reaction Ru(PhEt)(chd)* → Ru(cyclo[CH2CHCHCHCHCH])(PhEt)* + H* on Ru(0001) precovered with 1.3 PhEt per nm², 1.59 nm² cell, PhEt: ethylbenzene, chd: 1,3-cyclohexadiene by harmonic transition-state theory on r2SCAN+rVV10//rev-vdW-DF2 (remark: the same calculation in rev-vdW-DF2 missed its lab check on clean surfaces' barriers; may be too fast, as any rise to the separated fragments isn't counted) → log10(k<sub>f</sub>/s⁻¹) at 200 °C 5.4, log10(k<sub>f</sub>/s⁻¹) at 300 °C 6.7, log10(k<sub>f</sub>/s⁻¹) at 400 °C 7.7